{"formula": "hexagonal AsAuSr", "sg": "No. 194", "case": "(11-20) surface plane, 8.9 Å thin film", "xc": "TM", "electron affinity χ [eV]": 3.25}
{"formula": "Ca2Ge3O8", "sg": "C2/m", "case": "(110) surface, 5.1 Å film", "xc": "GGA-PBEsol", "electron affinity χ [eV]": 3.97}
{"formula": "tetragonal Ba4ClSbTe2", "sg": "No. 139", "case": "(1 0 0) surface plane, 3.4 Å thin film", "xc": "r²SCAN+D3(BJ)-ATM", "electron affinity χ [eV]": 1.82}
{"formula": "monoclinic CdPb3SeTe3", "sg": "No. 8", "case": "(0 1 0) surface plane, 8.8 Å thin film", "xc": "HSE", "electron affinity χ [eV]": 3.77}